DFT results

Compound, Space group, Functional, min. optical phonon freq. at Γ (imag. as negative) [cm⁻¹]
HgCaPH, R3̄m, MACE-MPA-0+D3(BJ) (machine-learned potential), 52.94
CoFe₁₄Mn, Cmmm, MEAM (force field), 78.99
Al₂Ga₂AsSb₃, C2, PBEsol, 59.50
WHfS₂Se₂, Cm, rVV10, 62.10
Pb₃ZnS₄, R3̄m, PET-OMAD-S (machine-learned potential), 39.51
In₂Au₅Ni, Pmm2, MACE-MPA-0 (machine-learned potential), 35.87
SnSr₃S₄, Pm3̄m, PET-MAD-S 1.6 (machine-learned potential), -139.8
Sn₃As₄, P4̄3m, LDA, 60.89
Li₂SrSe₂, I4₁/amd, SevenNet-0+D3(BJ) (machine-learned potential), -143.5
VZnGa2, I-4m2, PET-MAD-S 1.6 (machine-learned potential), 121.1
ZrTaSiSn, P3m1, PET-MAD-S 1.6 (machine-learned potential), 42.59
HgZnSeTe, P3m1, SevenNet-0 (machine-learned potential), 19.91